Simulation summary

gallium phosphide(0001) surface (#166), 6.4 Å film; r²SCAN; average distance from each atom to its closest neighbor: 2.240 Å; slab thickness d between the centres of the outermost atoms: 5.253 Å; closest atom–atom distance: 2.240 Å